DFT results

HSE06 predicts that F on O's site in amorphous InGaZnO4 (cooled at 270 K/ps) (at an O site originally bonded to Ga at 1.90 Å, Zn at 1.98 Å, Zn at 2.05 Å, In at 2.19 Å) (remark: a learned potential made the glass; not checked against measurements; one site in one model) has a reaction energy of filling the O vacancy (negative if favourable) (from ½F2, charge 0 when empty and +1 when filled, Fermi level at the conduction band minimum) of -4.96 eV and a reaction energy of filling the O vacancy (negative if favourable) (from ½F2, charge +2 when empty and +1 when filled, Fermi level at the conduction band minimum) of -4.00 eV.